First-principles data

rev-vdW-DF2 gives an ordered monolayer of the phosphonic acid C6H6F9O3P (R-PO(OH)2 → RPO3H* + ½ H2, R = 1H,1H,2H,2H-perfluorohexyl) on pristine (110) facet of Mo (3.58 molecules per square nanometre, with 1 in the computational cell) a n(gauche) for the tail bonds of 0 per cell, an average number of bonds to the surface of 3 per molecule and a mean bond length between adsorbate O and surface Mo of 2.22 Å. rev-vdW-DF2 predicts that an ordered monolayer of the phosphonic acid C6H6F9O3P (R-PO(OH)2 → RPO3H* + ½ H2, R = 1H,1H,2H,2H-perfluorohexyl) on pristine (111) facet of Cu (3.64 molecules per square nanometre, with 2 in the computational cell) has a n(gauche) for the tail bonds of 0 per cell, an average number of bonds to the surface of 3 per molecule and a mean bond length between adsorbate O and surface Cu of 2.20 Å. rev-vdW-DF2 predicts that an ordered monolayer of the amine C4H11N (R-NH2 → RNH2*, R = butyl) on pristine (110) facet of W (4.72 molecules per square nanometre, with 1 in the computational cell) has a n(gauche) for the tail bonds of 0 per cell, an average number of bonds to the surface of 1 per molecule and a distance from the adsorbed molecule's N to the surface W it is bonded to of 2.32 Å. rev-vdW-DF2 predicts that an ordered monolayer of the alcohol C4H10O (R-OH → RO* + H*, R = butyl, H* on a surface anion) on bare (101) surface of anatase TiO2 (5.17 molecules per square nanometre, with 2 in the computational cell) (remark: protons moved, so the layer isn't quite the equation's product) has a n(gauche) for the tail bonds of 0 per cell, an average number of bonds to the surface of 1 per molecule and a mean bond length between adsorbate O and surface Ti of 2.06 Å.